First-principles data

Cu2CoGeSe4 in I-42m; r²SCAN; ΔHf -0.31 eV atom⁻¹
Ag₃Te₂Se₄ in C2/m; r2SCAN+rVV10; ΔHf -0.02 eV atom⁻¹
CsRb₂CdF₅ in Immm; r²SCAN; ΔHf -2.79 eV atom⁻¹
Ca₂Pt₄Zn₃In in P4̄m2; r²SCAN; ΔHf -0.76 eV atom⁻¹
Ca₁₃Mg₂ in P1̄; r²SCAN; ΔHf 0.01 eV atom⁻¹
manganese metagermanate in Pmma; r2SCAN+U; ΔHf -1.93 eV atom⁻¹
Ti₂Fe₃Al in P4/mmm; r²SCAN; ΔHf -0.20 eV atom⁻¹
TlCuNpBr6 in P-31c; r2SCAN+U+rVV10; ΔHf -1.20 eV atom⁻¹